Calculated properties

formula & symmetry & functional & remark & E_mix (ref. PdTe₂ and PdS₂, both Pa3̄) [meV/atom] \\
\hline
Pd4Te7S & R3 & DFT (PBE) & doubtful: the cell and its end members may not have kept one structure & 30.12 \\